ThRu3 (Cmcm) by DFT-PBEsol → mass per unit volume 12.79 g/cc, formation energy ΔEcp relative to the most competing phases 142 meV per atom, DOS at the Fermi level 0.86 per eV per atom
rhombohedral ordered Ba₀.₇₅Ca₀.₂₅O (No. 166) by the study of doping limits (r²SCAN, against HSE06's band edges) → p-type dopability limit above the valence band edge 0.47 eV, n-type dopability limit below the conduction-band minimum (CBM) -0.54 eV
tetragonal ordered Sn₀.₅Si₀.₅O₂ (No. 141) by DFT-HSE06 → computed lowest direct bandgap 4.24 eV, computed fundamental gap including spin–orbit effects 4.24 eV
AlTeF7 (C2/m) by r²SCAN+rVV10 → net spin moment 0.00 Bohr magnetons per atom
8H-SiC(213̄0) surface by r²SCAN+rVV10 → specific surface energy 3.64 J/m^2; vs observed: SiC (phase not stated): mean surface energy 2.8 J/m² (ceramic)
triclinic ordered Hf₀.₂₅Ti₀.₇₅O₂ (No. 2) by r²SCAN+rVV10 → bulk modulus B0 189 GPa
monoclinic VTi₃₅Hf₁₁Si (No. 6) by DFT-r2SCAN → formation energy per atom 0.01 eV per atom
cubic Ag₂S(211) surface (No. 224) by DFT-r2SCAN → specific surface energy 0.25 J/m^2